{"compound": "TaNbO₅", "space_group": "#6", "system": "-1% uniaxial strain along [100]", "method": "GW (G₀W₀@PBE)", "calculated band gap [eV]": 3.00}
{"compound": "SrPbZr₂O₆", "space_group": "#25", "system": "at 5 GPa", "method": "HSE06@PBE", "calculated band gap [eV]": 4.80}
{"compound": "tungsten trisulfide (WS₃)", "space_group": "#129", "method": "r²SCAN", "remark": "doubtful: so small a gap may close between the k-points", "calculated band gap [eV]": 0.02}
{"compound": "CrRbO2", "space_group": "R-3m", "system": "at 10 GPa", "method": "vdW-DF-cx", "calculated band gap [eV]": 0.00}